{"formula": "Sr3Ti2RuO9 (strontium titanium ruthenium oxide)", "sg": "No. 164", "case": "barium atom occupying a strontium lattice site (site 2 of 2), 1 out of 6", "xc": "SCAN+rVV10", "remark": "doubtful: it includes the strain energy of another functional's geometry", "substitutional energy [eV]": 0.2}
{"formula": "Cs2NbI6 (cesium niobium iodide)", "sg": "No. 225", "xc": "vdW-DF3-opt1", "density of states within about 0.4 eV of the Fermi energy [states/eV per atom]": 0.734}
{"formula": "Co-Pd-Ni compound Co4PdNi", "sg": "No. 187", "xc": "EAM (force field)", "C44 [GPa]": 51.94, "Voigt-Reuss-Hill Poisson ratio ν_VRH": 0.351, "v_L (polycrystal) [km s⁻¹]": 5.182, "speed of sound (shear waves, polycrystal) [km s⁻¹]": 2.483, "elastic-constant Debye temperature T_D [K]": 364.6}
{"formula": "RhNi3Se8 (rhodium nickel selenide)", "sg": "No. 164", "xc": "HSE06+D3(BJ)", "remark": "doubtful: it includes the strain energy of another functional's geometry", "ΔH_f [eV atom⁻¹]": -0.4}
{"formula": "Mo3 S5 Se3 V1", "sg": "No. 156", "case": "neutral vacancy on the selenium sublattice (site 2 of 3), 36-atom supercell, elemental reference states", "xc": "r2SCAN", "remark": "doubtful: it includes the strain energy of another functional's geometry", "energy of formation [eV]": 2.6}
{"formula": "Cs2AgIrCl6", "sg": "Fm-3m", "case": "(110) surface, 14.2 Å film", "xc": "HSE06", "average nearest-neighbor distance [angstrom]": 2.624, "film thickness measured between the outermost atomic centers [angstrom]": 14.20, "separation of the closest pair of atoms [angstrom]": 2.315}
{"formula": "Ca-Zr-Cu compound CaZrCu2", "sg": "No. 123", "case": "neutral calcium antisite on the zirconium site, simulation box of 32 atoms", "xc": "r2SCAN", "density of states within about 0.4 eV of the Fermi energy [states/eV per atom]": 0.700}
{"formula": "Ca2Ni", "sg": "Cmcm", "case": "(001) surface, 4.0 Å film", "xc": "HSE06", "remark": "doubtful: it includes the strain energy of another functional's geometry", "surface energy [J/m^2]": 0.6}